First-principles data

## O vacancy near the interface of nitrided SiO2 on Si(001), 1.1 Å into the Si from interface 1, total charge 0, reaction: Si-Si + H2 → Si-H + H-Si
HISS + transition-state theory with a kT/h prefactor results
remark: one path at one site in one model; not checked against measurements
log10 of the ZPE-corrected forward rate constant in s⁻¹ at 125 °C: -11.6
log10 of the ZPE-corrected forward rate constant in s⁻¹ at 400 °C: -1.3
common logarithm of the zero-point-corrected back-reaction rate in s⁻¹ at 125 °C: -10.7
common logarithm of the zero-point-corrected back-reaction rate in s⁻¹ at 400 °C: -0.8